{"formula": "Re2Ta2STe7", "sg": "P3m1, No. 156", "case": "at the lattice parameters of V2Re2STe7", "xc": "r²SCAN+rVV10", "average distance from each atom to its closest neighbor [Å]": 2.685, "average distance from the Ta site to its first coordination shell [Å]": 2.682}
{"formula": "PtCo2Fe4Mn", "sg": "I4/mmm, No. 139", "case": "at the lattice parameters of MnFe4Co2Ni", "xc": "PBEsol", "average distance from each atom to its closest neighbor [Å]": 2.428, "mean Pt-site bond distance (CN = 8) [Å]": 2.428}
{"formula": "Cd6PbSnSe6Te2", "sg": "Pm, No. 6", "case": "at the lattice parameters of SnPbGe6Se6Te2", "xc": "PBEsol", "average distance from each atom to its closest neighbor [Å]": 2.853, "mean Cd-site bond distance (CN = 6) [Å]": 2.855}
{"formula": "Mo2Rh3", "sg": "I4/mmm", "case": "on the lattice of Hf2Rh3", "xc": "PBEsol", "average distance from each atom to its closest neighbor [Å]": 2.673, "mean Mo-site bond distance (CN = 14) [Å]": 2.945}
{"formula": "NaCs2P", "sg": "P6_3/mmc, No. 194", "case": "at the lattice parameters of Rb2NaP", "xc": "PBEsol", "average distance from each atom to its closest neighbor [Å]": 3.287, "mean Cs-site bond distance (CN = 11) [Å]": 3.570}
{"formula": "FeSc2BaO6", "sg": "R-3, No. 148", "case": "under +1.5% shear between [0001] and [1-100]", "xc": "PBEsol", "average distance from each atom to its closest neighbor [Å]": 1.995, "shortest O–X distance (X in the first shell) [Å]": 1.874, "maximum distance from O to its first-shell neighbors [Å]": 2.205}
{"formula": "Ge2STe", "sg": "R3m, No. 160", "case": "+1.5% (0001) biaxial strain, out-of-plane dimension fixed", "xc": "PBEsol", "average distance from each atom to its closest neighbor [Å]": 2.723, "shortest Te–X distance (X in the first shell) [Å]": 2.825, "maximum distance from Te to its first-shell neighbors [Å]": 3.087}
{"formula": "AlRu4Nb3", "sg": "R-3m, No. 166", "case": "at the lattice parameters of Nb3Ru4In", "xc": "PBEsol", "average distance from each atom to its closest neighbor [Å]": 2.685, "mean Al-site bond distance (CN = 14) [Å]": 2.887}
{"formula": "In2BiLaO6", "sg": "Pmn2_1, No. 31", "case": "+1% (010) biaxial strain, out-of-plane dimension fixed", "xc": "PBEsol", "average distance from each atom to its closest neighbor [Å]": 2.200, "shortest O–X distance (X in the first shell) [Å]": 2.161, "maximum distance from O to its first-shell neighbors [Å]": 2.568}
{"formula": "SnCdTlKSe4", "sg": "I222, No. 23", "case": "at the lattice parameters of KTlCdSnTe4", "xc": "r2SCAN", "average distance from each atom to its closest neighbor [Å]": 2.872, "mean Se-site bond distance (CN = 2) [Å]": 2.675}
{"formula": "NiTi4Hf2Sb", "sg": "Pm, No. 6", "case": "+1.6% (100) biaxial strain, out-of-plane dimension fixed", "xc": "r2SCAN", "average distance from each atom to its closest neighbor [Å]": 2.613, "shortest Ti–X distance (X in the first shell) [Å]": 2.495, "maximum distance from Ti to its first-shell neighbors [Å]": 3.276}
{"formula": "CoTaScSi2", "sg": "C2/m, No. 12", "case": "at the lattice parameters of ScZrCoSi2", "xc": "r2SCAN", "average distance from each atom to its closest neighbor [Å]": 2.456, "mean Ta-site bond distance (CN = 15) [Å]": 3.100}
{"formula": "Ga5RhU", "sg": "P4/mmm, No. 123", "case": "+2.4% axial strain along [100] at fixed cross-section", "xc": "r2SCAN", "average distance from each atom to its closest neighbor [Å]": 2.661, "shortest U–X distance (X in the first shell) [Å]": 2.939, "maximum distance from U to its first-shell neighbors [Å]": 3.360}
{"formula": "Ra2SrAl2As4", "sg": "C2/m", "case": "on the lattice of Ba2SrAl2As4", "xc": "PBEsol", "average distance from each atom to its closest neighbor [Å]": 2.710, "mean Ra-site bond distance (CN = 14) [Å]": 3.700}
{"formula": "TiAsSe4", "sg": "P2/m, No. 10", "case": "at the lattice parameters of TiAsS4", "xc": "r²SCAN+D3(BJ)", "average distance from each atom to its closest neighbor [Å]": 2.505, "mean Se-site bond distance (CN = 3) [Å]": 2.523}
{"formula": "Co4AsP3Se4", "sg": "Cm, No. 8", "case": "at the lattice parameters of Co4AsP3S4", "xc": "r2SCAN", "average distance from each atom to its closest neighbor [Å]": 2.209, "mean Se-site bond distance (CN = 4) [Å]": 2.293}
{"formula": "C24H20Si", "sg": "P-421c", "case": "+1% biaxial strain in the (110) plane, other dimensions held", "xc": "HSE06+D3", "average distance from each atom to its closest neighbor [Å]": 1.129, "shortest H–X distance (X in the first shell) [Å]": 1.082, "maximum distance from H to its first-shell neighbors [Å]": 1.085}
{"formula": "hexagonal La2O3", "case": "under +5.4% shear between [11-20] and [1-100]", "xc": "HSE06", "average distance from each atom to its closest neighbor [Å]": 2.414, "shortest La–X distance (X in the first shell) [Å]": 2.355, "maximum distance from La to its first-shell neighbors [Å]": 2.801}
{"formula": "Ga5Ru2Sr", "sg": "Immm, No. 71", "case": "under +1.5% shear between [010] and [100]", "xc": "r2SCAN", "average distance from each atom to its closest neighbor [Å]": 2.561, "shortest Sr–X distance (X in the first shell) [Å]": 3.317, "maximum distance from Sr to its first-shell neighbors [Å]": 3.980}
{"formula": "PbZnSeTe", "sg": "P2/m", "case": "on the lattice of PbCdSeTe", "xc": "r2SCAN", "average distance from each atom to its closest neighbor [Å]": 2.941, "mean Zn-site bond distance (CN = 6) [Å]": 2.933}
{"formula": "CsHfBr3", "sg": "P63/mmc", "case": "on the lattice of CsHfI3", "xc": "r2SCAN", "average distance from each atom to its closest neighbor [Å]": 3.048, "mean Br-site bond distance (CN = 2) [Å]": 2.797}
{"formula": "MoNa3O4", "sg": "I-42m, No. 121", "case": "at the lattice parameters of Na3CrO4", "xc": "r2SCAN", "average distance from each atom to its closest neighbor [Å]": 1.982, "mean Mo-site bond distance (CN = 4) [Å]": 1.832}
{"formula": "Mo13Cu3", "sg": "Amm2, No. 38", "case": "at the lattice parameters of Ti3Mo13", "xc": "r2SCAN", "average distance from each atom to its closest neighbor [Å]": 2.682, "mean Cu-site bond distance (CN = 14) [Å]": 2.909}
{"formula": "CBrN", "sg": "Pmmn, No. 59", "case": "+1.6% (010) biaxial strain, out-of-plane dimension fixed", "xc": "HSE06+D3", "average distance from each atom to its closest neighbor [Å]": 1.364, "shortest N–X distance (X in the first shell) [Å]": 1.157, "maximum distance from N to its first-shell neighbors [Å]": 1.157}
{"formula": "HfGaCr3Se8", "sg": "R3m, No. 160", "case": "120° magnetic order", "xc": "PBEsol", "average distance from each atom to its closest neighbor [Å]": 2.463}
{"formula": "Au3Pd2La2", "sg": "C2/m, No. 12", "case": "+1.5% (010) biaxial strain, out-of-plane dimension fixed", "xc": "r2SCAN", "average distance from each atom to its closest neighbor [Å]": 2.897, "shortest Au–X distance (X in the first shell) [Å]": 2.819, "maximum distance from Au to its first-shell neighbors [Å]": 3.333}
{"formula": "NiCo3Zr4Si4", "sg": "Pm, No. 6", "case": "under +1.5% shear between [010] and [001]", "xc": "r2SCAN", "average distance from each atom to its closest neighbor [Å]": 2.447, "shortest Ni–X distance (X in the first shell) [Å]": 2.325, "maximum distance from Ni to its first-shell neighbors [Å]": 2.533}
{"formula": "TiGa4O8", "sg": "C2/m, No. 12", "case": "under +1.5% shear between [001] and [010]", "xc": "r2SCAN", "average distance from each atom to its closest neighbor [Å]": 1.876, "shortest O–X distance (X in the first shell) [Å]": 1.829, "maximum distance from O to its first-shell neighbors [Å]": 2.081}
{"formula": "Au2CdGeS4", "sg": "Pmn21", "case": "+1.6% biaxial strain in the (100) plane, other dimensions held", "xc": "r2SCAN", "average distance from each atom to its closest neighbor [Å]": 2.299, "shortest Cd–X distance (X in the first shell) [Å]": 2.545, "maximum distance from Cd to its first-shell neighbors [Å]": 3.010}
{"formula": "La5Ag4Cd", "sg": "P4/mmm", "case": "+2% biaxial strain in the (001) plane, other dimensions held", "xc": "r2SCAN", "average distance from each atom to its closest neighbor [Å]": 3.353, "shortest Ag–X distance (X in the first shell) [Å]": 3.340, "maximum distance from Ag to its first-shell neighbors [Å]": 3.368}
{"formula": "Ag3Na3As2", "sg": "R-3m, No. 166", "case": "at the lattice parameters of Na3Ag3Sb2", "xc": "HSE06", "average distance from each atom to its closest neighbor [Å]": 2.885, "mean As-site bond distance (CN = 3) [Å]": 2.596}
{"formula": "CrHf8", "sg": "I4/mmm, No. 139", "case": "at the lattice parameters of Nb8Cr", "xc": "r2SCAN", "average distance from each atom to its closest neighbor [Å]": 2.742, "average distance from the Hf site to its first coordination shell [Å]": 2.945}